Computed values

ωB97M-V/SMD//B3LYP-D4 with no outer waters run on aqueous conversion of [Ce(C3H3O4)(OH)(H2O)6]²⁺ (square antiprismatic, singlet, ligand bound by 1 carboxyl O, protonated at carboxyl O) to [Ce(C3H3O4)(OH)(H2O)6]²⁺ (tricapped trigonal prismatic, singlet, ligand bound by 2 carboxyl O, protonated at carboxyl O), ligand, in any protonation state: malonate (remark: not checked against measurements) finished: Gibbs energy change under standard-state conditions at 25 °C = 0.8 kJ/mol
r2SCAN-D4/SMD//B3LYP-D4 with no outer waters run on aqueous conversion of [In(CH2N5)(CH3N5)(OH)(H2O)3]⁺ (octahedral, singlet, ligand bound by 2 ring N, protonated at ring N) to [In(CH3N5)2(OH)2(H2O)]⁺ (trigonal bipyramidal, singlet, ligand bound by 2 ring N, protonated at ring N ×2), balanced by liquid water; ligand, in any protonation state: 5-aminotetrazolate (remark: not checked against measurements) finished: Gibbs energy change under standard-state conditions at 25 °C = 9.3 kJ/mol
ωB97M-V/SMD//B3LYP-D4 with no outer waters run on aqueous conversion of [La(C4H4O6)(H2O)7]⁺ (capped square antiprismatic, singlet, ligand bound by 2 carboxyl O, protonated at alcohol O ×2) to [La(C4H4O6)(H2O)6]⁺ (dodecahedral, singlet, ligand bound by 2 carboxyl O, protonated at alcohol O ×2), balanced by liquid water; ligand, in any protonation state: L-tartrate (remark: not checked against measurements) finished: Gibbs energy change under standard-state conditions at 25 °C = -5.5 kJ/mol
ωB97M-V/SMD//B3LYP-D4 with no outer waters run on aqueous conversion of [Zn(SO4)(OH)(H2O)4]⁻ (octahedral, singlet, ligand bound by 1 sulfuryl O) to [Zn(SO4)(OH)(H2O)3]⁻ (trigonal bipyramidal, singlet, ligand bound by 1 sulfuryl O), balanced by liquid water; ligand, in any protonation state: sulfate (remark: not checked against measurements) finished: Gibbs energy change under standard-state conditions at 25 °C = -9.9 kJ/mol
ωB97M-V/SMD//B3LYP-D4 with 12 explicit outer waters and a learned potential's vibrations run on aqueous conversion of [GaF3(OH)(H2O)2]⁻ (octahedral, singlet) to [GaF3(OH)]⁻ (tetrahedral, singlet), balanced by liquid water (remark: not checked against measurements; unsure by about 10 kJ/mol) finished: Gibbs energy change under standard-state conditions at 25 °C = 36.0 kJ/mol
ωB97M-V/SMD//B3LYP-D4 with no outer waters run on aqueous process yielding the trigonal-bipyramidal anion [HfCl2(OH)3]⁻ from the octahedral anion [HfCl2(OH)3(H2O)]⁻ (singlet reactant and product), balanced by liquid water (remark: not checked against measurements) finished: Gibbs energy change under standard-state conditions at 25 °C = 21.6 kJ/mol
PBE0-D3(BJ)/SMD//B3LYP-D4 with no outer waters run on aqueous conversion of [Zn(C7H6N2)(OH)(H2O)2]⁺ (tetrahedral, singlet, ligand bound by 1 ring N, protonated at ring N) to [Zn(C7H6N2)(OH)(H2O)3]⁺ (trigonal bipyramidal, singlet, ligand bound by 1 ring N, protonated at ring N), balanced by liquid water; ligand, in any protonation state: benzimidazole (remark: not checked against measurements) finished: Gibbs energy change under standard-state conditions at 25 °C = 7.9 kJ/mol
ωB97M-V/SMD//B3LYP-D4 with no outer waters run on aqueous conversion of [Pb(H2PO4)(H2O)4]⁺ (roughly square pyramidal, singlet, ligand bound by 1 phosphoryl O, protonated at phosphoryl O ×2) to [Pb(H2PO4)(H2O)3]⁺ (seesaw, singlet, ligand bound by 1 phosphoryl O, protonated at phosphoryl O ×2), balanced by liquid water; ligand, in any protonation state: phosphate (remark: not checked against measurements) finished: Gibbs energy change under standard-state conditions at 25 °C = -5.3 kJ/mol